Task: estimate the DFT-PBEsol result for cubic TaWTiRu in F-43m.
Answer: bulk modulus 248 GPa